DFT results

M06-SX predicts that Zn2Rb2PAs in P-6m2, #187 (at the lattice parameters of K2Zn2PAs) has a theoretical min. direct gap of 1.478 eV. HSEsol predicts that LaYCu2O6 in R32 has an atomic volume of 10.7 Å³/atom. HSE03+SOC predicts that PtAgAs in F-43m, #216 has an atomic volume of 19.2 Å³/atom. r²SCAN predicts that AlCdPSe in R3m, #160 has a c13 of 42.86 GPa, a c33 of 142.3 GPa, a c44 of 26.18 GPa, a Poisson's ratio from the Hill-averaged bulk and shear moduli of 0.305, a longitudinal sound velocity vl (polycrystalline) of 5.064 km s⁻¹ and a transverse sound velocity vt of the polycrystalline aggregate of 2.681 km s⁻¹. HSE06 predicts that Au2RbKCs2P2 in Pm, #6 (pressure: 2 GPa) has a minimum optical phonon frequency ω_min at the Γ point (imaginary modes negative) of 40.72 cm^-1. r²SCAN gives Mg2Sc6C in Fm-3m an average DOS within approximately ±0.2 eV of the Fermi level of 1.001 states/eV per atom. WC gives Ga2V4CN in P-3m1, #164 (remark: doubtful: it includes the strain energy of another functional's geometry) a formation energy per atom of -0.72 eV per atom. LDA gives Ni3PdAg in C2/c a net spin moment of 0.39 μ_B/atom. GGA-PBEsol gives MgNaRbO2 in C2/c, #15 (pressure: 10 GPa) (remark: without LO-TO splitting) a highest-frequency Γ mode without LO–TO splitting of 664 cm^-1. HSE06 predicts that TaTlBa2O6 in Fm-3m, #225 (at the lattice parameters of Ra2TlTaO6) has a theoretical band gap of 3.77 eV. SCAN predicts that Bi4Sc6SeS in C2/m, #12 has a theoretical band gap of 0.00 eV. HISS predicts that Ir4EuSrGe4 in Cmmm, #65 has an atomic volume of 18.5 Å³/atom. EAM (force field) gives TiTaMo4 in Cmmm a minimum optical phonon frequency ω_min at the Γ point (imaginary modes negative) of 119.3 cm^-1. OFR2 predicts that MoGe2C3 in P3m1, #156 has an average DOS within approximately ±0.2 eV of the Fermi level of 0.213 states/eV per atom. GGA-PBEsol predicts that InAl2Ti6N3 in C2/m, #12 has an atomic volume of 13.3 Å³/atom. r2SCAN+D3(BJ) gives Al2Sr3As4 in C2/c, #15 (-0.75% biaxial strain parallel to (100)) an average high-frequency dielectric constant of 8.000 and a long-wavelength index of refraction (isotropic average) of 2.829.